Simulation summary

Compound & Symmetry & System & Method & Remark & Result \\
\hline
SiO2 on Si0.75Ge0.25(001) strained to Si & - & Si dangling bond (backed by two Si and one Ge, a centre of the Pb family) near the interface, 0.9 Å into the Si0.75Ge0.25 from interface 1, total charge 0, reaction: Si-F + H2O → Si-OH + HF & RPBE + transition-state theory with a kT/h prefactor & one path at one site in one model; the reactants have a lower arrangement; not checked against measurements & log10(k$_{forward}$ [s⁻¹]), ZPE included, at 125 °C 4.5; log10(k$_{forward}$ [s⁻¹]), ZPE included, at 400 °C 8.2 \\
β-Ga$_{2}$O$_{3}$(010) slab with a fluorinated surface holding 11.6 F per nm² & - & ligand transfer F* + BCl3 → Cl* + BFCl2, which hands Cl to a top Ga atom (originally bonded to 3 F and 2 O), lateral cell area of 1.37 nm² & HSE06-D3(BJ)//r2SCAN+rVV10 & not checked against measurements; the ligand ends on another atom; the surface is metastable, as it has a lower form & ΔE$_{r}$ from the lowest-energy bound state found to the separated products 0.80 eV \\
tetragonal MoSi$_{2}$ & I4/mmm & Mn diffusing by the vacancy mechanism, Mo-site substitutional–vacancy pair, vacancy also on the Mo site & RPBE on r2SCAN geometries & the same calculation in r2SCAN missed its lab check; may not be converged with the cell's size; an upper bound; a lower path may be missing & diffusion activation energy at constant vacancy concentration 5.69 eV \\
gadolinium-doped tetragonal ZrO$_{2}$ (space group P42/nmc) with Gd on 12.5% of its cation sites and compensating vacancies on 3.12% of its O sites & - & ε$_{xx}$ = ε$_{yy}$ = 0% referred to the polar phase's (001) plane, this phase's own lowest-energy orientation, one SQS realization, Zr$_{28}$Gd$_{4}$O$_{62}$ & r2SCAN+rVV10 & the tetragonal cell is distorted, and is tetragonal only on average & mean interatomic distance from Gd to its bonded neighbors 2.364 Å \\
amorphous In-Ga-O with In:Ga = 1:1 & - & O atom (bonded to 3 In and 1 Ga; to 2 In and 1 Ga without the defect; 2.96 Å from the defect) at interstitial H (charge -1; as H on metal; nearest metals Ga at 1.8 Å, In at 1.9 Å, In at 3.0 Å, In at 3.6 Å and In at 3.7 Å) & LAK on r2SCAN geometries & such values missed their lab check; a learned potential made the glass; usually not the lowest form at this charge; includes a lasting rearrangement of the glass & ¹⁷O C_Q 2.85 MHz \\
diamond cubic Si & Fd$\bar{3}$m & complex of an interstitial Cr atom and substitutional Sn, charge +1, spin 5/2, about C2v symmetry, nucleus: Si with 4 Si at 2.35 to 2.42 Å and 1 Cr at 2.74 Å, 2.74 Å from the atom with the most spin & DFT-HSE06 & the isotropic part lacks core polarization & Si-29 contact hyperfine constant 2.43 MHz; axial component b of the ²⁹Si hyperfine tensor (A∥ = a + 2b) -1.43 MHz \\
gaseous Ru(NMe2) & - & name: (dimethylamido)ruthenium & binary-encounter-Bethe (BEB) theory on Hartree-Fock orbitals with an ωB97M-V threshold & not checked against measurements; its ionization threshold is unsure & electron-impact total ionization cross section (TICS) at 8 eV 0.316 Å²; electron-impact total ionization cross section (TICS) at 10 eV 1.30 Å²; electron-impact total ionization cross section (TICS) at 12 eV 2.32 Å²; electron-impact total ionization cross section (TICS) at 15 eV 4.15 Å² \\
Ge dangling bond bonded to two Si atoms and one Ge atom near the interface between SiO$_{2}$ and fully relaxed Si$_{0.25}$Ge$_{0.75}$(001) & - & 0.9 Å into the Si0.25Ge0.75 from interface 1, total charge 0, reaction: Ge• + H2O → Ge-OH + H & LC-ωPBE + transition-state theory with a kT/h prefactor & one path at one site in one model; the released atom ends up bonded, not free; the products have a lower arrangement; not checked against measurements & base-10 logarithm of the reverse rate constant (s⁻¹) including zero-point energy at 125 °C 6.5; base-10 logarithm of the reverse rate constant (s⁻¹) including zero-point energy at 400 °C 9.3 \\